Computed values

| Formula | System | Method | Remark | Result |
|---|---|---|---|---|
| non-crystalline Al2O3 carrying 7.2 OH per nm² of surface | surface Al atom (bonded to 5 O, and to O of the adsorbate; 1.9 Å below the adsorbate-free surface's top heavy atom) beside intact adsorbed tBuOH, coverage 0.90 per nm² | r²SCAN ΔSCF on r²SCAN+rVV10 geometries | one small patch, and a learned potential made the glass; the surface is metastable, as it has a lower form | Al 2p3/2 CLS relative to the substrate component 0.79 eV; initial-state Al 2p3/2 chemical shift referenced to the substrate signal 0.66 eV; final-state component of the Al 2p3/2 CLS (referenced to the substrate line) 0.13 eV |
| clean RuAl(110) | Al atom (in C2H6Al; bonded to 2 C, and to 2 Ru of the surface) of reacted AlMe2Cl (split into C2H6Al (on Ru) and Cl (on Al and Ru)), coverage 1.00 per nm² | r²SCAN ΔSCF on r²SCAN+rVV10 geometries | its lab check passed, but had no case like this; other products may be lower | Al 2p3/2 CLS relative to the substrate component 0.97 eV; initial-state Al 2p3/2 chemical shift referenced to the substrate signal 0.80 eV; final-state component of the Al 2p3/2 CLS (referenced to the substrate line) 0.17 eV |
| AlN(10-10) slab with each top Al terminated by a single NH2 and each top N by a single H | Al atom (in C2H7AlN; bonded to N and C, and to 2 N of the surface) of the adsorbed product of the step N-AlEt2* + NH3 → N-AlEt(NH2)* + C2H6 (earlier: AlEt3 monomer binds at N-H and loses Et as C2H6), coverage 1.08 per nm² | PBEsol ΔSCF on r²SCAN+rVV10 geometries | not checked against measurements; the product may have lower forms | Al 2p3/2 CLS (reference: Al coordinated to 3 C in a free Et3Al molecule) -1.81 eV |
| clean NiAl(110) | surface Al atom (bonded to 6 Ni and 2 Al, and to N of the adsorbate; 0.4 Å above the adsorbate-free surface's top heavy atom) beside intact adsorbed Sn(NMe2)4, coverage 1.08 per nm² | r²SCAN ΔSCF on r²SCAN+rVV10 geometries | its lab check passed, but had no case like this; partly dissociated, with a bond stretched by over 18% | Al 2p3/2 CLS relative to the substrate component 0.24 eV; initial-state Al 2p3/2 chemical shift referenced to the substrate signal 0.30 eV; final-state component of the Al 2p3/2 CLS (referenced to the substrate line) -0.06 eV |